DFT results

Q: What does DFT (r2SCAN) give for BaBe2Ge2O7 (Pmn21)?
A: The average Ba Bader charge is 1.69 e, the average Be Bader charge is 1.76 e, the average Ge Bader charge is 2.46 e and the average O Bader charge is -1.45 e.